h-BN (P63/mmc) / r2SCAN+rVV10 / crystallographic density Dx 2.33 g/cm³ / energy above the lowest-energy combination of other phases -1229 meV/atom / atomization energy per atom 6.96 eV per atom [experimental value: density = 2.25 g/cm³ (hexagonal, theoretical), cohesive energy = 6.6 eV per atom (hexagonal)]
In₂HgS₄ thiospinel / r²SCAN / crystallographic density Dx 5.67 g/cm³ / energy above the lowest-energy combination of other phases -27 meV/atom / atomization energy per atom 3.07 eV per atom [experimental value: density = 5.79 g/cm³ (spinel, directly measured density)]
trigonal AlFe₄Ge (P3m1, #156) / r²SCAN / crystallographic density Dx 7.28 g/cm³ / energy above the lowest-energy combination of other phases 100 meV/atom / atomization energy per atom 4.40 eV per atom / density of states at the Fermi energy 0.84 per eV per atom
CaWO4 (I41/a) / r²SCAN / crystallographic density Dx 6.13 g/cm³ / energy above the lowest-energy combination of other phases -135 meV/atom / atomization energy per atom 6.44 eV per atom [experimental value: density = 6 g/cm³ (scheelite, specific gravity of mineral)]
tetragonal Cu₂AgPS₄ (I4̄, #82) / r²SCAN / crystallographic density Dx 4.41 g/cm³ / energy above the lowest-energy combination of other phases 41 meV/atom / atomization energy per atom 3.53 eV per atom
tetragonal MnCaGe (P4/nmm, #129) / r²SCAN / crystallographic density Dx 4.34 g/cm³ / energy above the lowest-energy combination of other phases -93 meV/atom / atomization energy per atom 3.68 eV per atom
rhombohedral Co₃FeDy₂ (R3̄m, #166) / r²SCAN / crystallographic density Dx 9.99 g/cm³ / energy above the lowest-energy combination of other phases 36 meV/atom / density of states at the Fermi energy 0.53 per eV per atom
trigonal ZnPd₆La₂ (P3̄m1, #164) / r²SCAN / crystallographic density Dx 9.57 g/cm³ / energy above the lowest-energy combination of other phases 19 meV/atom / atomization energy per atom 4.57 eV per atom / density of states at the Fermi energy 0.26 per eV per atom
cubic SnPdSe (P2₁3, #198) / r²SCAN / crystallographic density Dx 7.95 g/cm³ / energy above the lowest-energy combination of other phases 10 meV/atom / atomization energy per atom 3.79 eV per atom / density of states at the Fermi energy 0.12 per eV per atom
monoclinic Ba₃Ge₂N₂ (P2₁/m, #11) / r²SCAN / crystallographic density Dx 5.33 g/cm³ / energy above the lowest-energy combination of other phases -28 meV/atom / atomization energy per atom 4.10 eV per atom / density of states at the Fermi energy 0.20 per eV per atom
triclinic V₂FeAgO₇ (P1̄, #2) / r²SCAN / crystallographic density Dx 4.45 g/cm³ / energy above the lowest-energy combination of other phases -1 meV/atom / atomization energy per atom 5.37 eV per atom
rhombohedral AlFeO₃ (R3̄, #148) / r²SCAN / crystallographic density Dx 4.64 g/cm³ / energy above the lowest-energy combination of other phases 60 meV/atom / atomization energy per atom 5.79 eV per atom
GeO2 (I-42d) / r²SCAN / crystallographic density Dx 3.62 g/cm³ / energy above the lowest-energy combination of other phases 73 meV/atom / atomization energy per atom 4.93 eV per atom [experimental value: GeO2 (rutile structure, P42/mnm): density = 6.279 g/cm³ (298 K); GeO2 (tetragonal, P42/mnm): cohesive energy = 4.9919 eV per atom (0 K)]
orthorhombic InAu₂Ge (Pmmn, #59) / r²SCAN / crystallographic density Dx 11.64 g/cm³ / energy above the lowest-energy combination of other phases 44 meV/atom / atomization energy per atom 3.38 eV per atom / density of states at the Fermi energy 0.29 per eV per atom
rhombohedral AgCePO (R3̄m, #166) / r2SCAN+rVV10 / crystallographic density Dx 6.99 g/cm³ / energy above the lowest-energy combination of other phases 86 meV/atom / atomization energy per atom 5.32 eV per atom
monoclinic SrO₂ (P2₁/m, #11), spin polarisation off / r²SCAN / crystallographic density Dx 4.60 g/cm³ / atomization energy per atom 4.58 eV per atom [experimental value: SrO2 (tetragonal, I4/mmm): density = 4.71 g/cm³ (X-ray density)]